DFT results

HSE06 gives aluminum-site boron neighboring aluminum-site germanium in AlN (charge 0, spin 1/2, about C1 symmetry, nucleus: N with 3 Al at 1.88 to 1.90 Å and 1 Ge at 1.95 Å, 1.95 Å from the atom with the most spin) (remark: this charge is never the stable one) an isotropic hyperfine parameter A_iso of ¹⁴N of 31.0 MHz, a dipolar hyperfine coupling T of ¹⁴N (A∥ = A_iso + 2T) of 2.96 MHz, a ¹⁴N NQCC of 1.56 MHz, a η of 0.22, an integrated spin magnetization in the atom's Voronoi volume of 0.066 electrons and a site-projected net spin of s character (PAW sphere) of 0.010 electrons.
HSE06 gives gallium-site palladium in GaN (charge -1, spin 1, about Cs symmetry, nucleus: N with 3 Ga at 1.87 to 1.91 Å and 1 Pd at 2.15 Å, 2.15 Å from the atom with the most spin, mean of 2 alike) an isotropic hyperfine parameter A_iso of ¹⁴N of 4.83 MHz, a dipolar hyperfine coupling T of ¹⁴N (A∥ = A_iso + 2T) of 2.23 MHz, a ¹⁴N NQCC of -1.01 MHz, a η of 0.06, an integrated spin magnetization in the atom's Voronoi volume of 0.112 electrons and a site-projected net spin of s character (PAW sphere) of 0.004 electrons.